DFT results

We ran RPBE on the (110) surface plane of PtVSi (space group F-43m) (6.2 Å thick layer) (remark: doubtful) and found that its magnetic moment is 0.30 μB per atom.
We ran PBE on the (001) surface plane of Ni (21.1 Å thick layer) and found that its magnetic moment is 0.65 μB per atom.
When hexagonal perovskite NiRbCl3 is calculated with rSCAN, the magnetic moment is 0.40 μB per atom.
We ran PBE on the (110) surface plane of α-Fe (5.9 Å thick layer) and found that its magnetic moment is 2.46 μB per atom.
When a sheet of NiPS3 is calculated with PBE (remark: not the ground state), the magnetic moment is 0.39 μB per atom.
We ran r2SCAN on CrTiO4 (space group Pmn2_1) and found that its magnetic moment is 0.33 μB per atom.
When the (110) surface plane of NbVO4 (space group I4_1md) (7.0 Å thick layer) is calculated with PBEsol, the magnetic moment is 0.22 μB per atom.
When the (110) surface of L10 NiFe (space group P4/mmm) (5.3 Å film) is calculated with PBEsol, the magnetic moment is 1.75 μB per atom.
When a (100) film of VO2 (about 9 Å thick, with S for the outermost O) is calculated with AM05, the magnetic moment is 0.32 μB per atom.
We ran PBEsol on RuFeBi2O6 (space group R3) and found that its magnetic moment is 0.39 μB per atom.
We ran LDA on the (110) surface plane of CrS2 (space group I-42d) (5.4 Å thick layer) (remark: doubtful: the cells may differ in a second way, such as a distortion that only some of them made, so their differences needn't come from the stated change) and found that its magnetic moment is 0.58 μB per atom.
We ran WC on the (11-20) surface of CrPtTe2 (space group P-3m1) (4.2 Å film) and found that its magnetic moment is 0.61 μB per atom.
When the (110) surface plane of IrCoHfSi2 (space group Cmme) (7.1 Å thick layer) is calculated with PBEsol, the magnetic moment is 0.00 μB per atom.
We ran LDA on a (001) film of Cu2Ti (thickness t ≈ 9 Å (ordered-cell indices), Co substitution at the outermost Cu sites) and found that its magnetic moment is 0.10 μB per atom.
When Ti2TaNbCo12 (space group I4/mmm) is calculated with PBE, the magnetic moment is 0.54 μB per atom.
We ran PBE on Cu2AuTi (space group P4/mmm) and found that its magnetic moment is 0.12 μB per atom.